Q: What does rev-vdW-DF2//r2SCAN+rVV10 give for the etch step *OH + *OH → *O + H2O(g) (H2O forming from OH and a neighbouring OH; once the site has reacted with 2 HCl) on adsorbate-free NiO(100) (surface area of 1.38 nm² per cell) (remark: not checked against measurements; no Hubbard U; other bonds change too; the initial surface may have a lower form)?
A: The energy change of the step to separated products, at the best site found is 0.56 eV.

Task: estimate the PBEsol + Boltzmann transport with a constant mean free path result for LaIrIn5 (P4/mmm) (r2SCAN lattice parameters and atomic positions) (remark: not checked against measurements).
Answer: transverse orbital magnetoresistance Δρ/ρ at Bλ = 100 T nm (averaged over three axes) 2.1 %, transverse orbital magnetoresistance Δρ/ρ at Bλ = 1000 T nm (averaged over three axes) 50 %, orbital contribution to the longitudinal magnetoresistance at Bλ = 100 T nm, averaged over x, y and z 0.62 % and orbital contribution to the longitudinal magnetoresistance at Bλ = 1000 T nm, averaged over x, y and z 12 %

Task: estimate the r2SCAN+rVV10 result for the band of the C-C stretch of CH bonded to two C and Hf (the higher in wavenumber of 2 such; 2 modes per cell) at the reacting site after the step N-H* + HfCp(NMe2)3 → N-Hf(C5H5)(NMe2)2* + HNMe2 on β-Si3N4(0001) with surface densities of 6.0 nm⁻² for NH2 and 6.0 nm⁻² for NH (in-plane cell area of 1.5 nm²) (remark: the product may have lower forms).
Answer: average length of the bonds undergoing the stretching vibration 1.415 angstrom, Cartesian interatomic force constant along the bond 29.2 eV/Å² and relative contribution of the named vibration to the band 73 %

Task: estimate the ωB97M(2)//PBE0-D3(BJ) result for the gas-phase reaction CH3C(CH3)NCCH → CH3CNCCH + CH3 (remark: not checked against measurements).
Answer: molar reaction enthalpy at 298 K 397.2 kJ mol⁻¹